rev-vdW-DF2 predicts that SiH3OC(CH3)(CHC(CH3)(O))(a) → SiH2OC(CH3)(CHC(CH3)(O))(a) + H(a) on nickel(111) (remark: not checked against measurements; a lower, chelated state may have been missed) has a reaction energy (each species adsorbed separately) of -2.36 eV.

optB88-vdW//r2SCAN+rVV10 gives the reaction O-H* + Hf(NMe2)4 → O-Hf(NMe2)3* + HNMe2 (Hf(NMe2)4 = tetrakis(dimethylamido)hafnium) at a full inhibitor layer of acetic acid (bound by AcOH + OH* → C2H3O2* + H2O; 4.1 per nm²), less one molecule per cell, on amorphous MoO3 with 4.1 OH per nm² (a model of molybdenum's native oxide) (1.46 nm² cell) (remark: not checked against measurements; a structure isn't fully relaxed; one patch of a glass that a learned potential made; the reference layer relaxed to a lower form) a reaction energy (from the separated reactants to the separated products) of -2.09 eV.

r2SCAN+rVV10 gives the reaction N-H* + AlMe2(OiPr) → N-AlMe(OiPr)* + CH4 (AlMe2(OiPr) = isopropoxodimethylaluminium) on amorphous Si3N4 with 4.3 NH2 and 4.3 NH per nm² (1.16 nm² cell) (remark: not checked against measurements; its edge-sharing tetrahedra may be unusually reactive; one patch of a glass that a learned potential made; the slab has a lower form) a reaction energy (from the separated reactants to the adsorbed products) of -2.47 eV, a reaction energy (from the separated reactants to the separated products) of -2.37 eV and a desorption energy of the gaseous product of 0.10 eV.

r2SCAN+rVV10//rev-vdW-DF2 gives the reaction Co(tmeda)Cl2* → Co(CH3N(CH3)CH2CHN(CH3)CH3)Cl2* + H* on Si-terminated CoSi2(111) (tmeda: tetramethylethylenediamine) (remark: this method puts whole depositions too far uphill; a bond is so stretched that an adsorbate may be little more than its pieces) a reaction energy (each species adsorbed separately) of -0.29 eV.

rev-vdW-DF2 predicts that the reaction Mo(N(CH3)2)3* → Mo(N(CH3)2)2* + N(CH3)2* on Si-terminated hexagonal MoSi2(10-11) (remark: this method puts whole depositions too far uphill) has a reaction energy (each species adsorbed separately) of -1.12 eV.

r2SCAN+rVV10 gives the reaction Hf(MeCp)2Me(OMe) → Hf(MeCp)2(OMe)* + Me* (Hf(MeCp)2Me(OMe) = methoxo(methyl)bis(methylcyclopentadienyl)hafnium) on pristine Cu(111) (supercell area of 1.48 nm²) (remark: not checked against measurements) a reaction energy (from the separated reactants to the adsorbed products) of -1.20 eV.

optB88-vdW//rev-vdW-DF2 predicts that CCHCHCCCHO* + O* → CCHCHCCCO* + OH* on Mo(111) (remark: not checked against measurements) has a reaction energy (each species adsorbed separately) of 0.40 eV.

RPBE//r2SCAN+rVV10 predicts that the etch step (*Ge)2GeCl2 + Cl(g) → (*Ge)GeCl3 + *Ge• (Cl• breaking the Ge-Ge back bond; once the site has reacted with 1 Cl2) on Ge(100)-(2×1) slab fully Cl-capped at the dimers, one Cl per dimer atom (cell area 1.28 nm²) (remark: not checked against measurements; includes the strain of a crowded layer; the path was followed in a higher electronic state; without the halogen atom's spin-orbit coupling) has a reaction energy (from the separated reactants to the product) of -1.73 eV.

RPBE//rev-vdW-DF2 gives the reaction Ir(MeCp)(cod)* → Ir(cyclo[CCH2CH2CHCHCH2CH2CH])(MeCp)* + H* on Ir(111) (cod: 1,5-cyclooctadiene) (remark: this method puts whole depositions too far uphill) a reaction energy (each species adsorbed separately) of -1.18 eV.

optB88-vdW//rev-vdW-DF2 gives the reaction CH2NH* → CHNH* + H* on Rh(111) (remark: not checked against measurements) a reaction energy (each species adsorbed separately) of -0.15 eV.

r2SCAN on r2SCAN+rVV10 geometries predicts that the reaction Si-H + HBr → Si-Br + H2 of one molecule with one Si-H bond in hydrogenated amorphous silicon nitride (SiN:H) with 20% H (modelled as Si44N62H26) (at one 1.47 Å bond picked as typical, with the attacked Si bonded to 1 H and 3 N, and the leaving H to 1 Si) (remark: the same calculation in r2SCAN+rVV10 missed its lab check on reaction energies; the glass is a bond-switching model) has a reaction energy (from the free gas and the empty glass, with the by-product removed to the gas, negative if favourable) of 0.61 eV.

rev-vdW-DF2 gives the reaction Zr(Cp)* → Zr* + (Cp)* on Si-terminated ZrSi2(021) (axes c < a < b) (remark: this method puts whole depositions too far uphill) a reaction energy (each species adsorbed separately) of 1.87 eV.

r2SCAN+rVV10 gives the etch step *Al + *F → AlF(g) (the Al is an adatom, and takes F from the terrace) on Al(111) with a terrace F density of 0.9 per nm² (cell area 1.10 nm²) (remark: not checked against measurements) a reaction energy (to the separated products) of 1.00 eV, a reaction energy (to the adsorbed products, before desorption) of -0.21 eV, a desorption energy of the gaseous product of 1.21 eV, a reaction energy (to the adsorbed product in its lowest form found) of -0.57 eV and a desorption energy of the gaseous product (from its lowest adsorbed form found) of 1.57 eV.

rev-vdW-DF2 gives the conversion of adsorbed Ti(CH3)2 and adsorbed hydrogen into adsorbed Ti(CH3) and adsorbed CH4 on N/Ti-terminated TiN(100) (remark: this method puts whole depositions too far uphill) a reaction energy (each species adsorbed separately) of 0.35 eV.

r2SCAN+rVV10//rev-vdW-DF2 gives the reaction Ru(chd)* → Ru(cyclo[CH2CHCHCHCHCH])* + H* on Ru(10-11) (chd: 1,3-cyclohexadiene) (remark: this method puts whole depositions too far uphill) a reaction energy (each species adsorbed separately) of -0.79 eV.

r2SCAN+rVV10 gives the reaction H* + H* → H2(g) (recombinative desorption) at the two atoms of one dimer (Si-H and Si-H) on H-covered Si(001)-(2×1) having one P atom as the nearest non-bonded neighbour of the reaction site among equivalent top-layer sites (P site unoccupied by H, 2.36 nm² periodic cell) (remark: not checked against measurements) a reaction energy (to the separated products) of 2.20 eV, a reaction energy (to the adsorbed products, before desorption) of 2.16 eV and a desorption energy of the gaseous product of 0.04 eV.